Calculated properties

r2SCAN gives Cd2 I6 Li1 Na1 (space group Cm) a mean distance from the Cd site to its 4 nearest neighbours of 2.820 Å.
HSE06 predicts that ordered Cd0.5Hg0.5S (space group Cm) has a mean distance from the Cd site to its 4 nearest neighbours of 2.549 Å.
r2SCAN predicts that Cd2 S1 Te3 Zn2 (space group Pm) has a mean distance from the Cd site to its 4 nearest neighbours of 2.748 Å.